Computed values

## clean Ir(111), recoil ejection of Ir from the surface, E_recoil = 9.783 eV, directed along the outward normal, on the topmost Ir (9 Ir–Ir bonds to the slab), A_cell = 0.76 nm², T = 0 K, single run
r2SCAN molecular dynamics results
normal component of the Ir kinetic energy after 16.89 fs: 8.84 eV
normal component of the Ir kinetic energy after 35.63 fs: 7.40 eV
normal component of the Ir kinetic energy after 52.81 fs: 5.99 eV
normal component of the Ir kinetic energy after 76.56 fs: 4.06 eV
normal component of the Ir kinetic energy after 106.38 fs: 2.39 eV
normal component of the Ir kinetic energy after 142.19 fs: 1.38 eV